First-principles data

| Formula | Space group | Case | Method | Mean atomic volume [Å³ per atom] |
|---|---|---|---|---|
| CaRuInGe2 | P21/m | no spin | r2SCAN | 21.1 |
| RuO3 | P-1 | - | r2SCAN+rVV10 | 11.7 |
| CsBa2Au2Bi | P-3m1 | - | r2SCAN+rVV10 | 35.1 |
| Pd2AuGaO5 | P21/m | - | r2SCAN+rVV10 | 12.1 |
| LaAg3SnO5 | I4/mmm | - | r2SCAN+rVV10 | 15.6 |
| Pd2S | Pmna | - | r2SCAN+rVV10 | 16.3 |
| NaCdBi | Pnma | - | r2SCAN | 28.8 |
| MgSc2ZrSe6 | C2 | nonmagnetic calculation | r2SCAN+rVV10 | 23.9 |
| ScFeP | Pnma | - | r2SCAN | 14.4 |
| WSi | P4/nmm | - | r2SCAN | 14.0 |
| Gd2IrO5 | Immm | - | r2SCAN | 15.7 |
| Ti2RuO5 | Pmn21 | - | r2SCAN+U | 10.8 |
| Li3La8Mn2Sb3O24 | P-1 | - | r2SCAN+U | 12.7 |
| Ti7Mn8Sn5 | Cmcm | - | r2SCAN | 17.3 |
| MgAl3O | P3m1 | nonmagnetic calculation | r2SCAN | 14.7 |
| Ca3La2N4 | Cm | - | r2SCAN | 19.3 |
| CaSn4 | P-3m1 | - | r2SCAN | 33.1 |
| ScAs3Se6 | C2/m | - | r2SCAN+rVV10 | 23.8 |
| CoGaSb2 | Cmce | - | r2SCAN+rVV10 | 19.6 |
| VCo | Pm-3m | - | r2SCAN+rVV10 | 11.9 |
| PmP2O6Br | P43212 | - | r2SCAN+rVV10 | 17.6 |
| Au2RuO5 | Imma | - | r2SCAN | 14.4 |
| AgAsSe | Pnma | - | r2SCAN+rVV10 | 25.1 |
| MnMoF5 | P1 | - | r2SCAN+U | 14.7 |
| BaRhCuGe2 | I-4m2 | - | r2SCAN+rVV10 | 21.0 |
| La3Si3Sb | Cmcm | - | r2SCAN | 26.1 |
| Bi2IrO5 | C2/m | - | r2SCAN+rVV10 | 13.6 |
| Nb5Ru4B | I4/mmm | - | r2SCAN | 15.3 |
| Mn2FeRuO6 | R-3 | - | r2SCAN+U | 10.7 |
| InSbO3 | R-3 | - | r2SCAN+rVV10 | 16.6 |
| AgInO(AsO4) | P-1 | - | r2SCAN+rVV10 | 12.6 |
| Ga8Si | Pmna | - | r2SCAN | 19.2 |